DFT results

trigonal Mo₂W₄Ta₃ in P3̄m1
functional: EAM (force field)
polycrystalline shear modulus in the Voigt-Reuss-Hill approximation: 116.1 GPa
isotropic Young's modulus in the Voigt–Reuss–Hill (VRH) scheme: 302.7 GPa
elastic modulus C11: 416.6 GPa
elastic modulus C12: 182.0 GPa
elastic modulus C13: 174.1 GPa
elastic modulus C33: 419.6 GPa

monoclinic InCs₂Br₃Cl₂ in Cm
functional: DFT-PBEsol
polycrystalline shear modulus in the Voigt-Reuss-Hill approximation: 3.29 GPa
isotropic Young's modulus in the Voigt–Reuss–Hill (VRH) scheme: 8.85 GPa
maximum zone-centre vibrational frequency of the computational cell: 301.1 cm-1
mixing energy relative to Cs₂InCl₅ and Cs₂InBr₅ in the I4mm structure: 2.620 meV atom⁻¹
νH: 0.344
polycrystalline longitudinal sound velocity: 1.920 km s⁻¹